Relaxed structures from a DFT study of interstitial H at the (-111) twin boundary in monoclinic HfO2

They can include metastable forms and reference structures, such as a clean host or a free molecule. Learned potentials proposed many of the starting structures, and made any amorphous part.

A periodic cell (1 H, 120 Hf and 240 O atoms, charge +1), relaxed in r2SCAN:
361
Lattice="10.2331 -6.5272 0 9.9524 6.5272 0 3.0351 1.2752 31.4417" pbc="T T T"
O 1.68 0.709 0.031
O 8.39 0.717 -0.001
O 15.098 0.697 0.034
O 10.016 -2.74 0.251
O 6.409 3.737 0.324
O 13.255 3.783 0.263
O 6.276 -0.596 0.427
Hf 9.958 -4.959 0.522
O 12.988 -0.59 0.465
Hf 6.444 1.572 0.513
Hf 13.188 1.577 0.514
O 9.549 5.989 0.563
Hf 8.282 -1.403 0.715
Hf 14.996 -1.399 0.734
Hf 11.513 5.14 0.752
Hf 8.306 4.431 0.976
Hf 5.072 -2.078 1.133
Hf 11.79 -2.083 1.126
O 13.711 -2.96 1.237
O 6.995 -2.947 1.229
Hf 3.274 1.531 1.241
Hf 10.022 1.524 1.22
Hf 16.728 1.531 1.227
O 10.234 3.568 1.255
O 16.946 -0.628 1.535
O 3.49 -0.627 1.582
O 10.206 -0.633 1.571
O 11.512 -4.104 1.832
O 8.026 2.424 1.8
O 14.747 2.432 1.83
O 8.728 -4.897 2.141
O 11.974 1.602 2.144
O 5.244 1.576 2.159
O 7.999 -0.914 2.78
O 14.734 -0.933 2.779
O 11.257 5.58 2.81
O 5.231 -1.769 3.178
O 11.953 -1.775 3.173
O 8.461 4.747 3.151
O 3.036 1.325 3.417
O 9.771 1.318 3.389
O 16.492 1.32 3.407
Hf 16.686 -0.861 3.647
Hf 3.226 -0.859 3.712
Hf 9.944 -0.866 3.696
O 9.778 -2.903 3.816
Hf 8.251 2.702 3.841
O 6.281 3.626 3.791
O 13.01 3.625 3.827
Hf 11.733 -3.821 3.965
Hf 14.964 2.709 3.968
Hf 8.489 -4.464 4.135
Hf 4.995 2.079 4.143
Hf 11.719 2.066 4.136
O 10.432 -5.353 4.316
O 13.662 1.184 4.327
Hf 13.487 -0.851 4.39
Hf 6.758 -0.84 4.396
O 6.971 1.217 4.372
Hf 9.973 5.669 4.373
O 6.98 -3.038 4.706
O 13.707 -3.045 4.708
O 10.161 3.452 4.738
O 11.482 0.047 4.905
O 18.205 0.014 4.91
O 4.774 0.056 4.912
O 8.673 -0.763 5.291
O 15.41 -0.757 5.278
O 11.891 5.759 5.305
O 7.942 3.359 5.932
H 7.812 4.325 5.918
O 11.521 -3.357 5.96
O 14.757 3.172 5.963
O 8.721 -4.186 6.332
O 11.949 2.351 6.34
O 5.209 2.359 6.353
O 13.229 -1.073 6.546
O 9.703 5.433 6.549
O 6.503 -1.067 6.556
Hf 6.74 -3.265 6.855
Hf 13.448 -3.266 6.854
O 9.731 1.257 6.928
Hf 10.013 3.274 6.898
O 3.036 1.223 6.964
O 16.501 1.22 6.976
Hf 4.984 0.327 7.106
Hf 11.719 0.335 7.092
Hf 18.448 0.35 7.115
Hf 1.742 -0.32 7.298
Hf 8.469 -0.324 7.295
Hf 15.202 -0.33 7.282
O 17.149 -1.252 7.386
O 3.691 -1.217 7.436
O 10.414 -1.205 7.419
Hf 10.227 -3.247 7.544
Hf 13.472 3.27 7.546
Hf 6.622 3.239 7.669
O 10.464 -5.448 7.846
O 13.694 1.077 7.843
O 6.963 1.103 7.851
O 8.249 -2.343 8.062
O 14.961 -2.343 8.094
O 11.473 4.183 8.071
O 12.162 -3.154 8.435
O 8.634 3.359 8.423
O 15.398 3.36 8.436
O 18.243 0.738 9.106
O 4.796 0.768 9.105
O 11.51 0.765 9.088
O 1.979 -0.039 9.489
O 8.702 -0.042 9.483
O 15.432 -0.042 9.486
O 9.985 -3.486 9.687
O 6.461 3.044 9.732
O 13.216 3.048 9.689
Hf 6.712 0.833 10.026
Hf 13.437 0.86 10
Hf 20.168 0.855 10.01
O 6.526 -1.187 10.076
O 13.247 -1.173 10.094
O 9.756 5.346 10.077
Hf 8.474 -2.07 10.261
Hf 15.179 -2.045 10.299
Hf 11.703 4.466 10.273
Hf 11.952 -2.71 10.438
Hf 8.463 3.823 10.439
Hf 15.181 3.812 10.438
O 13.904 -3.623 10.585
O 10.404 2.904 10.565
O 17.135 2.898 10.575
Hf 3.515 0.865 10.707
Hf 10.244 0.863 10.7
Hf 16.969 0.86 10.709
O 10.425 -1.323 10.98
O 17.153 -1.323 10.991
O 13.654 5.206 10.985
O 11.735 -4.753 11.232
O 8.236 1.773 11.228
O 14.96 1.771 11.232
O 5.454 0.93 11.615
O 12.176 0.95 11.6
O 18.909 0.939 11.608
O 8.226 -1.606 12.251
O 14.952 -1.601 12.271
O 11.453 4.916 12.256
O 12.174 -2.425 12.574
O 8.675 4.1 12.569
O 15.402 4.099 12.57
O 3.249 0.63 12.824
O 9.978 0.629 12.821
O 16.706 0.628 12.827
O 9.971 -3.574 13.162
Hf 10.188 -1.53 13.161
Hf 16.921 -1.531 13.171
O 6.468 2.953 13.164
O 13.197 2.954 13.163
Hf 13.417 4.997 13.164
Hf 11.894 -4.441 13.284
Hf 8.391 2.083 13.28
Hf 15.118 2.085 13.286
Hf 5.18 1.395 13.68
Hf 11.908 1.396 13.671
Hf 18.637 1.395 13.674
Hf 7.013 -1.576 13.885
Hf 13.734 -1.575 13.898
O 7.188 0.587 13.937
O 13.911 0.586 13.934
O 20.643 0.586 13.934
Hf 10.237 4.952 13.889
O 13.677 -3.781 14.136
O 10.171 2.745 14.133
O 16.904 2.746 14.132
O 5.08 -0.698 14.363
O 11.804 -0.696 14.365
O 18.536 -0.699 14.364
O 8.921 -1.324 14.722
O 15.649 -1.321 14.729
O 12.146 5.205 14.723
O 5.33 2.232 15.531
O 12.056 2.229 15.527
O 18.787 2.229 15.529
O 11.588 -3.302 15.737
O 8.083 3.228 15.74
O 14.812 3.22 15.732
O 6.955 -1.935 16.069
O 13.683 -1.934 16.072
O 10.181 4.593 16.069
O 3.533 0.362 16.201
O 10.258 0.361 16.203
O 16.99 0.361 16.203
Hf 13.615 -4.094 16.36
Hf 10.11 2.433 16.357
Hf 16.84 2.433 16.357
Hf 5.006 -1.128 16.525
Hf 11.731 -1.127 16.527
Hf 18.463 -1.128 16.527
Hf 8.429 -0.539 16.738
Hf 15.161 -0.539 16.741
Hf 11.656 5.988 16.738
O 6.439 0.323 16.931
O 13.168 0.323 16.931
O 19.898 0.323 16.93
Hf 10.154 -4.137 17.015
Hf 6.65 2.392 17.018
Hf 13.377 2.39 17.014
O 9.874 -1.955 17.312
O 16.604 -1.954 17.314
O 13.101 4.572 17.311
O 12.066 -5.026 17.556
O 8.56 1.502 17.557
O 15.29 1.502 17.557
O 4.612 2.535 17.952
O 11.34 2.534 17.951
O 18.068 2.534 17.951
O 12.075 -1.704 18.493
O 8.571 4.823 18.494
O 15.299 4.822 18.493
O 8.141 -0.85 18.871
O 14.869 -0.85 18.873
O 11.366 5.676 18.872
O 10.338 -3.933 19.175
O 6.834 2.594 19.177
O 13.562 2.595 19.175
Hf 10.114 -1.747 19.449
Hf 13.339 4.78 19.449
Hf 16.843 -1.747 19.45
O 3.592 0.302 19.503
O 10.32 0.302 19.505
O 17.048 0.302 19.505
Hf 11.856 -5.346 19.697
Hf 8.351 1.181 19.698
Hf 15.079 1.182 19.698
Hf 4.86 1.861 19.888
Hf 11.588 1.861 19.887
Hf 18.316 1.861 19.887
O 13.133 -3.8 20.094
Hf 6.619 -1.761 20.105
Hf 13.348 -1.762 20.105
O 9.629 2.728 20.094
O 16.356 2.728 20.094
Hf 9.844 4.765 20.106
O 6.382 0.421 20.424
O 13.11 0.422 20.423
O 19.838 0.421 20.423
O 8.598 -2.643 20.656
O 15.327 -2.644 20.659
O 11.823 3.883 20.659
O 11.409 -1.818 21.014
O 18.137 -1.819 21.016
O 14.632 4.71 21.016
O 8.566 0.695 21.684
O 15.294 0.696 21.685
O 11.791 7.22 21.68
O 4.636 1.555 22.057
O 11.364 1.554 22.058
O 18.089 1.557 22.058
O 6.854 -1.548 22.27
O 13.583 -1.547 22.27
O 10.078 4.979 22.271
Hf 6.618 0.639 22.574
Hf 13.346 0.641 22.573
Hf 20.075 0.639 22.572
O 10.317 -3.845 22.653
O 6.815 2.682 22.657
O 13.541 2.683 22.653
Hf 8.361 -2.952 22.834
Hf 15.092 -2.952 22.836
Hf 11.588 3.574 22.839
Hf 11.616 -2.304 23
Hf 8.109 4.226 23.001
Hf 14.837 4.227 23.004
O 9.661 -1.411 23.189
O 16.386 -1.408 23.192
O 12.883 5.118 23.192
Hf 3.126 0.633 23.267
Hf 9.855 0.63 23.268
Hf 16.579 0.636 23.272
O 13.126 -3.707 23.574
O 9.622 2.82 23.574
O 16.344 2.823 23.577
O 5.112 -0.284 23.791
O 11.84 -0.285 23.79
O 18.562 -0.281 23.787
O 7.907 0.575 24.166
O 14.63 0.586 24.167
O 21.365 0.581 24.157
O 15.298 -3.443 24.827
O 11.801 3.09 24.834
O 18.516 3.092 24.825
O 11.384 -2.616 25.184
O 7.875 3.911 25.185
O 14.6 3.919 25.192
O 3.365 0.847 25.421
O 10.094 0.848 25.422
O 16.812 0.858 25.431
Hf 13.361 -3.495 25.735
O 13.578 -1.453 25.745
Hf 9.852 3.033 25.729
Hf 16.577 3.037 25.737
O 10.068 5.067 25.737
O 6.844 -1.456 25.764
Hf 11.615 -0.592 25.952
Hf 18.342 -0.59 25.951
Hf 14.836 5.938 25.961
Hf 8.126 0.088 26.147
Hf 14.842 0.096 26.147
Hf 11.349 6.608 26.14
O 6.157 0.967 26.347
O 19.611 0.967 26.328
Hf 9.866 -3.519 26.376
O 12.874 0.973 26.369
Hf 6.361 3.016 26.386
Hf 13.076 3.04 26.411
O 9.642 -1.332 26.661
O 16.367 -1.323 26.659
O 12.868 5.205 26.684
O 11.843 -4.414 26.967
O 8.338 2.118 26.973
O 15.04 2.148 26.997
O 11.121 2.974 27.347
O 17.859 2.973 27.345
O 14.639 -3.547 27.35
O 11.873 -1.289 27.883
O 18.593 -1.25 27.89
O 15.075 5.272 27.909
O 7.922 -0.238 28.299
O 14.647 -0.232 28.283
O 11.124 6.277 28.256
O 10.112 -3.316 28.517
O 6.62 3.227 28.526
O 13.261 3.248 28.599
Hf 9.827 -1.173 28.815
Hf 16.558 -1.114 28.809
O 10.04 0.902 28.834
O 3.311 0.952 28.91
O 16.752 0.956 28.911
Hf 13.044 5.442 28.864
Hf 8.05 1.815 29.1
Hf 14.777 1.817 29.107
Hf 21.507 1.801 29.095
Hf 11.447 2.242 29.263
Hf 4.761 2.41 29.317
Hf 18.196 2.402 29.31
Hf 13.11 -1.195 29.472
Hf 9.568 5.396 29.514
Hf 16.322 5.366 29.486
O 6.237 0.923 29.629
O 12.962 0.876 29.646
O 19.675 0.921 29.644
O 13.033 -3.334 29.772
O 9.622 3.216 29.767
O 16.248 3.213 29.765
O 8.404 -1.997 30.085
O 15.132 -1.979 30.074
O 11.151 -0.956 30.296
O 17.867 -0.938 30.302
O 14.39 5.593 30.331
O 11.599 5.024 30.378
O 7.591 2.611 31.104
O 14.31 2.589 31.113
O 21.034 2.581 31.113

A periodic cell (120 Hf and 240 O atoms), relaxed in r2SCAN:
360
Lattice="10.2331 -6.5272 0 9.9524 6.5272 0 3.0351 1.2752 31.4417" pbc="T T T"
O 1.672 0.713 0.023
O 8.386 0.714 0
O 15.091 0.698 0.033
O 10.016 -2.731 0.245
O 6.404 3.746 0.319
O 13.252 3.785 0.259
O 6.273 -0.593 0.432
Hf 9.952 -4.961 0.525
O 12.981 -0.586 0.465
Hf 6.45 1.581 0.525
Hf 13.171 1.579 0.52
O 9.542 5.989 0.571
Hf 8.276 -1.401 0.722
Hf 14.993 -1.395 0.745
Hf 11.504 5.145 0.762
Hf 8.296 4.422 1.004
Hf 5.067 -2.077 1.138
Hf 11.783 -2.075 1.139
O 6.986 -2.951 1.215
O 13.701 -2.954 1.228
Hf 3.269 1.536 1.237
Hf 9.998 1.537 1.247
Hf 16.72 1.527 1.236
O 10.235 3.573 1.253
O 16.943 -0.63 1.546
O 3.484 -0.623 1.575
O 10.2 -0.626 1.577
O 11.507 -4.1 1.826
O 8.021 2.429 1.802
O 14.74 2.43 1.827
O 8.724 -4.882 2.137
O 5.227 1.591 2.14
O 11.963 1.604 2.146
O 8 -0.94 2.777
O 14.737 -0.941 2.784
O 11.249 5.588 2.809
O 5.229 -1.77 3.172
O 11.953 -1.771 3.173
O 8.453 4.751 3.161
O 3.032 1.329 3.408
O 9.76 1.33 3.412
O 16.488 1.32 3.402
Hf 3.215 -0.859 3.711
Hf 9.941 -0.856 3.701
Hf 16.694 -0.869 3.675
O 9.783 -2.895 3.825
O 6.273 3.625 3.811
O 13.013 3.625 3.819
Hf 11.73 -3.82 3.972
Hf 8.233 2.733 3.952
Hf 14.961 2.707 3.972
Hf 8.489 -4.458 4.137
Hf 4.989 2.068 4.138
Hf 11.716 2.069 4.142
O 10.433 -5.348 4.307
O 6.935 1.186 4.299
O 13.665 1.18 4.32
Hf 13.484 -0.852 4.397
Hf 6.748 -0.841 4.395
Hf 9.958 5.668 4.387
O 6.976 -3.045 4.705
O 13.705 -3.044 4.708
O 10.205 3.485 4.708
O 4.757 0.046 4.912
O 11.483 0.044 4.907
O 18.209 0.047 4.904
O 15.41 -0.753 5.283
O 8.668 -0.744 5.29
O 11.896 5.776 5.299
O 11.527 -3.366 5.963
O 8.022 3.165 5.954
O 14.75 3.169 5.962
O 8.724 -4.179 6.331
O 5.219 2.345 6.329
O 11.947 2.346 6.33
O 6.5 -1.075 6.545
O 13.231 -1.076 6.543
O 9.719 5.451 6.542
Hf 6.738 -3.267 6.853
Hf 13.467 -3.27 6.853
Hf 9.96 3.259 6.851
O 3.044 1.223 6.975
O 9.773 1.223 6.974
O 16.5 1.225 6.968
Hf 4.991 0.332 7.104
Hf 11.72 0.332 7.1
Hf 18.448 0.333 7.099
Hf 1.744 -0.331 7.294
Hf 8.474 -0.328 7.296
Hf 15.206 -0.331 7.284
O 3.694 -1.221 7.431
O 10.421 -1.222 7.422
O 17.151 -1.22 7.424
Hf 10.231 -3.257 7.543
Hf 6.728 3.271 7.537
Hf 13.455 3.271 7.542
O 13.694 1.077 7.849
O 10.469 -5.45 7.851
O 6.965 1.079 7.852
O 8.246 -2.342 8.067
O 14.976 -2.344 8.064
O 11.468 4.184 8.066
O 12.171 -3.162 8.435
O 8.665 3.364 8.432
O 15.395 3.362 8.435
O 11.523 0.747 9.105
O 4.794 0.751 9.108
O 18.25 0.75 9.104
O 1.98 -0.041 9.493
O 8.71 -0.041 9.49
O 15.438 -0.041 9.488
O 9.991 -3.483 9.69
O 6.487 3.045 9.688
O 13.215 3.044 9.689
Hf 6.716 0.853 10.002
Hf 13.447 0.852 9.998
Hf 20.173 0.853 10.001
O 6.531 -1.179 10.083
O 13.26 -1.18 10.083
O 9.754 5.347 10.082
Hf 8.477 -2.067 10.257
Hf 15.207 -2.066 10.254
Hf 11.701 4.461 10.256
Hf 11.964 -2.709 10.426
Hf 8.459 3.818 10.424
Hf 15.187 3.819 10.426
O 13.913 -3.626 10.575
O 10.408 2.901 10.574
O 17.137 2.901 10.577
Hf 3.521 0.861 10.7
Hf 10.252 0.861 10.698
Hf 16.979 0.861 10.696
O 10.431 -1.326 10.986
O 17.16 -1.326 10.985
O 13.655 5.201 10.986
O 11.741 -4.753 11.229
O 8.237 1.774 11.227
O 14.966 1.773 11.226
O 5.458 0.942 11.612
O 12.188 0.942 11.61
O 18.915 0.942 11.611
O 8.233 -1.616 12.257
O 14.962 -1.617 12.256
O 11.456 4.91 12.257
O 12.18 -2.429 12.573
O 8.676 4.098 12.572
O 15.404 4.098 12.572
O 3.254 0.625 12.824
O 9.983 0.625 12.823
O 16.711 0.625 12.823
O 9.978 -3.578 13.172
Hf 10.195 -1.535 13.157
Hf 16.924 -1.536 13.156
O 6.475 2.949 13.172
O 13.203 2.949 13.172
Hf 13.419 4.992 13.157
Hf 11.899 -4.448 13.268
Hf 8.395 2.079 13.266
Hf 15.124 2.078 13.266
Hf 5.184 1.391 13.672
Hf 11.912 1.391 13.671
Hf 18.64 1.39 13.671
Hf 7.017 -1.578 13.883
Hf 13.746 -1.578 13.882
O 7.191 0.584 13.936
O 13.92 0.584 13.935
O 20.647 0.584 13.935
Hf 10.241 4.949 13.882
O 13.675 -3.787 14.139
O 10.169 2.74 14.139
O 16.897 2.74 14.14
O 5.083 -0.7 14.365
O 11.811 -0.699 14.365
O 18.539 -0.7 14.365
O 8.926 -1.324 14.724
O 15.654 -1.324 14.724
O 12.149 5.203 14.724
O 5.331 2.231 15.531
O 12.059 2.231 15.531
O 18.787 2.231 15.531
O 11.59 -3.289 15.758
O 8.085 3.239 15.761
O 14.813 3.24 15.762
O 6.961 -1.936 16.072
O 13.689 -1.936 16.071
O 10.185 4.591 16.072
O 3.534 0.36 16.203
O 10.263 0.36 16.204
O 16.991 0.36 16.204
Hf 13.615 -4.094 16.356
Hf 10.111 2.434 16.357
Hf 16.839 2.434 16.357
Hf 5.005 -1.132 16.523
Hf 11.734 -1.131 16.522
Hf 18.463 -1.132 16.523
Hf 8.432 -0.54 16.734
Hf 15.161 -0.541 16.733
Hf 11.656 5.987 16.734
O 6.442 0.322 16.93
O 13.171 0.322 16.93
O 19.899 0.321 16.93
Hf 10.153 -4.138 17.017
Hf 6.649 2.389 17.018
Hf 13.377 2.39 17.018
O 9.873 -1.953 17.317
O 16.601 -1.953 17.318
O 13.096 4.574 17.319
O 12.066 -5.028 17.558
O 8.562 1.499 17.559
O 15.29 1.499 17.56
O 4.612 2.533 17.954
O 11.34 2.532 17.954
O 18.068 2.532 17.954
O 12.074 -1.7 18.497
O 8.569 4.828 18.498
O 15.297 4.828 18.498
O 8.14 -0.849 18.876
O 14.869 -0.849 18.876
O 11.364 5.678 18.877
O 10.338 -3.932 19.178
O 6.834 2.595 19.179
O 13.562 2.596 19.179
Hf 10.113 -1.745 19.449
Hf 16.842 -1.745 19.449
O 3.591 0.303 19.508
O 10.319 0.303 19.51
O 17.047 0.303 19.51
Hf 13.337 4.782 19.451
Hf 11.854 -5.346 19.696
Hf 8.35 1.181 19.697
Hf 15.078 1.181 19.697
Hf 4.859 1.862 19.888
Hf 11.587 1.863 19.889
Hf 18.315 1.863 19.888
O 13.132 -3.799 20.094
Hf 6.617 -1.76 20.106
Hf 13.347 -1.761 20.105
O 9.627 2.729 20.095
O 16.355 2.729 20.094
Hf 9.842 4.767 20.107
O 6.381 0.422 20.426
O 13.109 0.423 20.425
O 19.836 0.423 20.425
O 8.597 -2.643 20.658
O 15.327 -2.644 20.659
O 11.821 3.884 20.662
O 11.408 -1.818 21.016
O 18.136 -1.818 21.017
O 14.631 4.711 21.019
O 8.564 0.697 21.685
O 15.293 0.698 21.686
O 11.789 7.223 21.681
O 4.635 1.556 22.058
O 11.363 1.556 22.06
O 18.087 1.559 22.06
O 6.853 -1.546 22.272
O 13.582 -1.546 22.271
O 10.076 4.98 22.273
Hf 6.617 0.641 22.576
Hf 13.345 0.642 22.575
Hf 20.074 0.641 22.574
O 10.316 -3.844 22.655
O 6.814 2.683 22.658
O 13.54 2.685 22.656
Hf 8.359 -2.951 22.837
Hf 15.09 -2.951 22.837
Hf 11.586 3.575 22.841
Hf 11.615 -2.302 23.002
Hf 8.108 4.228 23.003
Hf 14.836 4.229 23.007
O 9.66 -1.41 23.188
O 16.385 -1.407 23.191
O 12.881 5.119 23.192
Hf 3.125 0.634 23.269
Hf 9.853 0.631 23.27
Hf 16.578 0.637 23.274
O 13.124 -3.706 23.573
O 9.62 2.821 23.574
O 16.342 2.824 23.577
O 5.11 -0.283 23.791
O 11.838 -0.284 23.789
O 18.56 -0.28 23.787
O 7.906 0.575 24.167
O 14.629 0.586 24.167
O 21.364 0.581 24.157
O 15.296 -3.441 24.825
O 11.799 3.093 24.834
O 18.514 3.095 24.825
O 11.382 -2.613 25.182
O 7.873 3.914 25.184
O 14.597 3.922 25.192
O 3.364 0.848 25.421
O 10.092 0.849 25.421
O 16.81 0.86 25.432
Hf 13.359 -3.493 25.736
O 13.576 -1.451 25.745
Hf 9.85 3.034 25.732
Hf 16.575 3.038 25.741
O 10.066 5.069 25.738
O 6.841 -1.454 25.765
Hf 11.613 -0.591 25.954
Hf 18.34 -0.59 25.955
Hf 14.833 5.938 25.966
Hf 11.347 6.611 26.145
Hf 8.124 0.091 26.152
Hf 14.84 0.099 26.153
O 6.154 0.969 26.344
O 19.608 0.969 26.325
Hf 9.864 -3.518 26.379
O 12.871 0.976 26.365
Hf 6.359 3.017 26.387
Hf 13.074 3.042 26.415
O 9.638 -1.33 26.659
O 16.364 -1.321 26.657
O 12.864 5.207 26.685
O 11.84 -4.412 26.964
O 8.336 2.121 26.969
O 15.036 2.151 26.996
O 14.637 -3.549 27.345
O 11.119 2.973 27.346
O 17.857 2.972 27.343
O 11.87 -1.286 27.881
O 18.59 -1.247 27.89
O 15.072 5.273 27.908
O 7.919 -0.232 28.298
O 14.643 -0.227 28.283
O 11.117 6.28 28.256
O 10.109 -3.313 28.514
O 6.619 3.228 28.521
O 13.258 3.25 28.598
Hf 9.824 -1.169 28.817
Hf 16.556 -1.11 28.811
O 10.037 0.908 28.838
O 3.303 0.956 28.909
O 16.745 0.961 28.912
Hf 13.037 5.445 28.873
Hf 8.047 1.821 29.11
Hf 14.769 1.822 29.119
Hf 21.5 1.804 29.102
Hf 11.444 2.249 29.273
Hf 4.757 2.413 29.319
Hf 18.19 2.406 29.316
Hf 13.105 -1.194 29.476
Hf 9.564 5.399 29.523
Hf 16.316 5.369 29.491
O 6.231 0.926 29.623
O 12.954 0.878 29.642
O 19.666 0.925 29.639
O 13.025 -3.33 29.768
O 9.619 3.222 29.767
O 16.238 3.217 29.764
O 8.397 -2 30.071
O 15.127 -1.987 30.056
O 11.147 -0.959 30.294
O 17.862 -0.933 30.302
O 14.386 5.599 30.329
O 11.594 5.017 30.375
O 7.589 2.613 31.095
O 14.294 2.593 31.12
O 21.029 2.575 31.111
